DFT results

[RPBE//r2SCAN+rVV10] otherwise H-covered Si(110), reaction GeH4(g) → GeH3* + H* (dissociative adsorption) at two bonded surface atoms (bare Si and bare Si), 1.25 nm² cell (remark: r2SCAN+rVV10 missed its lab check on barriers): ΔE‡ (from the adsorbed state) = 0.41 eV, TS energy vs. separated reactants = 0.52 eV, energy barrier of the reverse step = 2.30 eV, overall barrier height, largest energy difference between any state and a later, higher one = 0.52 eV
[r2SCAN+rVV10] tetragonal (P42/nmc) ZrO2 with Ti on 12.5% of the cation sites, clamped to the polar phase's (001) plane at +2% biaxial strain, in its own lowest orientation, one quasi-random Zr28Ti4O64 cell (remark: the tetragonal cell is distorted, and is tetragonal only on average): average Z*_Born(Ti) = 5.24 e, average Z*_Born(Zr) = 5.41 e, average Z*_Born(O) = -2.69 e